DFT results

Ti (0001) (P6₃/mmc)/YOF (0001) (R-3m) Schottky contact by r2SCAN+rVV10 with HSE06 band edges (remark: this method failed a lab check: a barrier's change between two metals on one substrate) => Ec − EF at the interface 1.72 eV, EF − Ev at the interface 4.94 eV
NiAl (110) (Pm-3m)/Te₂SO₇ (110) (Pmn2₁) Schottky contact by r2SCAN+rVV10 with HSE06 band edges (remark: this method failed a lab check: a barrier's change between two metals on one substrate) => Ec − EF at the interface 2.35 eV, EF − Ev at the interface 2.47 eV
Sr-terminated orthorhombic perovskite-type SrHfO₃ (010)/Cu (001) interface by r2SCAN+rVV10 with HSE06 band edges => Ec − EF at the interface 2.45 eV
Fm-3m Au(111) on Fm-3m Ba2MgWO6(111) by r2SCAN+rVV10 with HSE06 band edges (remark: this method failed a lab check: a barrier's change between two metals on one substrate) => Ec − EF at the interface 2.69 eV, EF − Ev at the interface 1.60 eV
W (110)/monolayer HfS₂ junction by r2SCAN+rVV10 with HSE06 band edges (remark: the sheet didn't stay whole; this method failed a lab check: a barrier's change between two contacts, against spectra) => Ec − EF at the interface 0.487 eV, EF − Ev at the interface 1.57 eV
F-43m NiMnSb(110) on Fm-3m RbH(100), fit 3 by r2SCAN+rVV10 with HSE06 band edges (remark: this method failed a lab check: a barrier's change between two metals on one substrate) => Ec − EF at the interface 1.11 eV, EF − Ev at the interface 2.79 eV
W on GaAs(110) by r2SCAN with HSE06 band edges (remark: this method failed a lab check: a barrier's change between two contacts on one III–V crystal; this method failed a lab check: a barrier's change between two nitrides or other such compounds on Si or Ge) => Ec − EF at the interface 0.368 eV, EF − Ev at the interface 0.857 eV; vs measured: W on GaAs: Schottky barrier for electrons 0.8 eV (300 K, n-type, highest reported value)
MoP (0001) (P-6m2)/Ba₃P₂O₈ (0001) (R-3m) Schottky contact by r2SCAN+rVV10 with HSE06 band edges (remark: this method failed a lab check: a barrier's change between two metals on one substrate) => Ec − EF at the interface 2.16 eV, EF − Ev at the interface 4.90 eV
P4/mmm TiAl(110) on Fm-3m Li2S(111) by r2SCAN+rVV10 with HSE06 band edges (remark: this method failed a lab check: a barrier's change between two metals on one substrate) => Ec − EF at the interface 1.52 eV, EF − Ev at the interface 2.81 eV
La5Si3 on Ge(111) by r2SCAN with HSE06 band edges => Ec − EF at the interface 0.468 eV, EF − Ev at the interface 0.184 eV
Fe (100) (Im-3m)/HfPdSn (100) (F-43m) Schottky contact by r2SCAN+rVV10 with HSE06 band edges (remark: this method failed a lab check: a barrier's change between two metals on one substrate) => Ec − EF at the interface 0.320 eV, EF − Ev at the interface 0.261 eV
Cd₂SeTe (001) contacted by Ti by r2SCAN with HSE06 band edges (remark: this method failed a lab check: a barrier's change between two contacts on one III–V crystal; this method failed a lab check: a barrier's change between two nitrides or other such compounds on Si or Ge) => Ec − EF at the interface -0.0854 eV, EF − Ev at the interface 1.18 eV